the reaction Al(CH3)Cl* → AlCl* + CH3* on Al/Ru-terminated RuAl(110) by rev-vdW-DF2 -> Al-C separation at the saddle point for the dissociating bond 2.29 Å, rigid-slab imaginary frequency at the first-order saddle point, given as a positive number 67 1/cm, Bader charge on the adsorbate in the transition state (net) 0.62 e, ZPE correction to the forward barrier -0.01 eV
a-In–Ga–Zn–O with cation ratio In:Ga:Zn = 5:1:3, Zn atom (bonded to 4 O; 3.90 Å from the defect) at an O vacancy with one H 3.0 Å away (charge -1; as H on metal; the missing O was bonded to 1 Ga and 2 Zn; the metals nearest to the vacant site are Ga at 1.6 Å, Zn at 1.7 Å, Zn at 2.0 Å, Zn at 3.0 Å and Zn at 3.2 Å) by LAK on r2SCAN geometries (remark: such values missed their lab check; a learned potential made the glass; it may ionize in a larger cell; metals trap two of the electrons, and in HSE06 such forms are almost never as stable as charge +1) -> QCC C_Q for Zn-67 23.2 MHz
LiTaO3 in R3c, (01-12) facet, relaxed 18.7 Å LiNbO3-type slab, 1×1 surface unit cell, cut between layers 1.03 Å apart to expose lithium on one face and oxygen on the opposite face by r²SCAN (remark: may depend on the slab's thickness; may be a surface state) -> vacuum level minus highest occupied level on the face cleaved with Li outermost 6.00 eV, vacuum level minus highest occupied level on the face cleaved with O outermost 5.11 eV
non-polar orthorhombic (Pbcn) HfO2 with Si on 3.12% of the cation sites and Ce on 3.12% of the cation sites, stress-free, one quasi-random Hf30SiCeO64 cell by r2SCAN+rVV10 -> average Bader charge per Si atom 3.30 e, average Bader charge per Hf atom 2.74 e, average Bader charge per Ce atom 2.43 e, average Bader charge per O atom -1.37 e
β-Si3N4, C(Si)-Ti(Si), charge +1, spin 1/2, about C1 symmetry, nucleus: Si with 4 N at 1.72 to 1.73 Å, 1.72 Å from the atom with the most spin, the higher in isotropic coupling's size of 2 such by HSE (remark: the isotropic part lacks core polarization) -> Si-29 contact hyperfine constant 32.0 MHz, ²⁹Si anisotropic hyperfine parameter b (with A∥ = a + 2b) 0.55 MHz
bilayer of α-In2Se3-type In2S3 (fourfold side up) on α-In2Se3-type In2S3 (fourfold side down) midway between AbBcA BaCcB and AbBcA CbAaC stacking, ε_xx = ε_yy = -4%, atomic planes listed from the bottom, A/B/C for anions and a/b/c for cations by LDA (remark: not checked against measurements; a layer's own planes slip at some shifts, so it may keep its form only by symmetry) -> stacking energy with respect to AbBcA BaCcB 16.46 meV per unit cell, vdW gap d_vdW (atomic plane to atomic plane) 2.977 Å
an extra Ti atom in amorphous W39Si23N38, relaxed from the largest voids, mean over sites by r²SCAN (remark: a learned potential made the glass) -> Bader charge of Ti at the saddle point of the lowest-barrier hop 1.60 e, volume of the Bader basin of Ti at the easiest hop's saddle 10.3 Å³, atomic magnetic moment of Ti at the saddle of the minimum-barrier hop 0.2 μB, distance between Ti and the closest neighboring atom at the saddle point of the lowest-barrier jump 1.98 Å
dissociation of Si3H8* into SiH3SiH2SiH2* and H* on the Si-terminated C54 TiSi2(111) surface precovered with 8.8 Br atoms/nm², 1.36 nm² of surface per periodic cell by harmonic transition-state theory on r2SCAN+rVV10//rev-vdW-DF2 (remark: the same calculation in rev-vdW-DF2 missed its lab check on clean surfaces' barriers; the surface itself rearranges; the layer rearranges into a lower form than its reference; it may split as it lands; the layer has a lower arrangement that the search missed; counts from the reactant's rearranged layer; the top may be too high, as its layer is in a higher form than the reactant's; the search may have missed a lower arrangement of the layer; may include a further rebuilding of the surface; the layer is metastable) -> log10(k_1/s⁻¹), forward step, T = 200 °C -12.8, log10(k_1/s⁻¹), forward step, T = 300 °C -8.5, log10(k_1/s⁻¹), forward step, T = 400 °C -5.5
gas-phase abstraction MoHCp(CO)3 + CH3 → MoCp(CO)3 + CH4 by PBE0-D3(BJ)//ωB97X-D3(BJ) (remark: the same calculation in ωB97M-V missed its lab check on activation energies) -> Δ‡H at 298 K (doublet PES, referenced to separated reactants) -6.6 kJ/mol
baddeleyite (ZrO2), Ca(Zr)-Cl(O), charge -1, on the O site with 3 Zr at 2.05 to 2.16 Å, atom: Zr with 6 O at 2.07 to 2.21 Å and 1 Cl at 2.46 Å, 2.5 Å from the defect by HSE06 ΔSCF on r2SCAN geometries (remark: such values missed their lab check, which had only other elements) -> Zr 3d core-level shift relative to the perfect crystal -0.23 eV
upward diffusion of subsurface oxygen at the Al/Rh-terminated (110) facet of RhAl, 1.3 O atoms/nm², from the lowest-energy site at a depth of 2.15–4.3 Å to the lowest-energy site within 2.15 Å below the surface by r2SCAN+rVV10 + harmonic transition-state theory on rescaled rev-vdW-DF2 geometries and vibrations (remark: not checked against measurements) -> log10 k (k in s⁻¹) at 200 °C 10.9, log10 k (k in s⁻¹) at 300 °C 11.3, log10 k (k in s⁻¹) at 400 °C 11.6
isolated Cl adatom on single-layer WS2 by r2SCAN+rVV10 (remark: not checked against measurements) -> energy of adsorption from the free atom (negative for stable adsorption) -0.811 eV
O-site C near the a-SiO2/a-InGaZnO4 interface, distance from interface 2 into the amorphous InGaZnO4: 2.5 Å by HISS (remark: one site in one model; a metastable level in HSE06; the glass itself may hold the carrier; includes a wider rearrangement of the stack; its depth differs with its charge; the same calculation in HSE06 missed its lab check) -> (+1/0) charge transition level above the VBM of amorphous InGaZnO4 3.12 eV, (0/-1) charge transition level above the VBM of amorphous InGaZnO4 3.15 eV
reaction Rh(EtCp)(CO)2* → Rh(EtCp)(CO)* + CO* on Rh(111) precovered with 5.7 NH per nm², 1.57 nm² of surface per periodic cell by harmonic transition-state theory on r2SCAN+rVV10//rev-vdW-DF2 (remark: the same calculation in rev-vdW-DF2 missed its lab check on clean surfaces' barriers; the slab's lower magnetic state isn't used; may be too fast, as any rise to the separated fragments isn't counted) -> log10(k_1/s⁻¹), forward step, T = 200 °C 11.3, log10(k_1/s⁻¹), forward step, T = 300 °C 11.6, log10(k_1/s⁻¹), forward step, T = 400 °C 11.8, log₁₀ of the reaction probability per gas-surface collision at 300 °C, without blocking by the layer 0.0
Hf(NH)Br3* dissociation to Hf(NH)Br2* + Br* on the HfN(100) surface exposing both Hf and N by RPBE//rev-vdW-DF2 (remark: this method puts whole depositions too far uphill) -> energy of reaction with all species adsorbed separately 0.40 eV
hexagonal La2O3 in P-3m1, Co on La's site, charge -2, spin 1, about C1 symmetry, nucleus: Co with 3 O at 1.91 to 2.29 Å and 2 La at 3.08 to 3.10 Å, part of the defect and with the most spin by HSE (remark: transition-metal guests' couplings missed their lab check; the orbital term is left out, and may be large) -> A_iso(⁵⁹Co) -148 MHz, b(⁵⁹Co) (defined by A_∥ = a + 2b) -33.9 MHz